First-principles data

crystal & space group & system & method & remark & result \\
\hline
PbSnSeTe & R3m & neutral Pb vacancy, 28-atom cell, from the pure elements & RPBE & doubtful: it includes the strain energy of another functional's geometry & formation energy 1.22 eV \\
AuAg$_5$ & P$\bar{3}$m1 & neutral Ag vacancy (site 2 of 3), 24-atom cell & PBEsol & - & average displacement of first-nearest-neighbor atoms away from the defect site -0.014 Å; largest atomic shift in the host crystal 0.031 Å \\
MoWSi$_4$(010) surface & Cmmm & 11.7 Å film & PBEsol & - & DOS near E$_F$ (about ±0.2 eV) 0.404 states/eV per atom \\
W2MoS3Se3 & Cm & sheet, 1 layer & PBE+D3(BJ) & - & cleavage energy E$_{cl}$ 0.54 J m-2 \\
BaCaSn2O6 & Fm-3m & - & PBE & - & ρ$_{calc}$ 6.044 g/cc; average nearest-neighbour interatomic distance 2.233 Å; cell length a 8.249 Å; average distance d$_{avg}$ from Ba to the 12 nearest atoms 2.917 Å; average distance d$_{avg}$ from Ca to the 12 nearest atoms 2.917 Å \\
Sn$_2$GeSi(110) surface & C2/m & 6.1 Å film, hydrogen-capped & PBE & - & surface formation energy with respect to the bulk and H$_2$ molecules 0.448 J m-2 \\
SnPtS4 & P2/m & - & PBE+D3(BJ) & - & cell length a 5.299 Å; unit-cell edge length b 3.632 Å; c-axis lattice parameter 6.257 Å; ρ$_{calc}$ 6.096 g/cc; average nearest-neighbour interatomic distance 2.430 Å; β (conventional cell) 90.78 deg \\
TiTaW$_2$(010) surface & Cmm2 & 4.6 Å film & EAM (force field) & - & surface energy σ 2.07 J m-2 \\
SnGeBr$_2$I$_2$ & P2/m & sheet, 2 layers & rVV10 & - & average nearest-neighbour interatomic distance 2.974 Å; vertical height h between the lowest and highest atoms 10.59 Å; average spacing between neighboring layers 6.662 Å \\
TiPdAlAs(100) surface & Pmn2$_1$ & 3.6 Å film & LDA & - & work function φ 4.42 eV \\
Cs$_2$FI & P4/mbm & - & PET-MAD-S 1.6+D3(BJ) (machine-learned potential) & - & Hill shear modulus 6.77 GPa; VRH Young's modulus 17.34 GPa; c$_{11}$ 20.44 GPa; c$_{12}$ 8.63 GPa; c$_{13}$ 6.63 GPa; c$_{33}$ 36.04 GPa \\
GeBiSbTe4 & R3m & neutral tellurium-on-bismuth antisite defect (TeBi), 28-atom cell, μi = μi(pure element) & rev-vdW-DF2 & - & formation energy 1.09 eV \\
Pt2GaSb & Pmn21 & (100) surface, 3.8 Å film & PBE & - & work function φ 4.29 eV \\
Au$_3$AlGa$_2$Te$_6$ & Cm & - & PBE & doubtful: it includes the strain energy of another functional's geometry & ΔE$_f$ -0.19 eV per atom \\
ZnGePAs & R3m & - & SevenNet-0 (machine-learned potential) & without LO-TO splitting & highest-frequency Γ mode without LO–TO splitting 302 cm^-1 \\
Sb$_2$Te$_3$ & R$\bar{3}$m & sheet, 1 layer & PBE+D3 & - & valence band maximum below the vacuum level 4.94 eV \\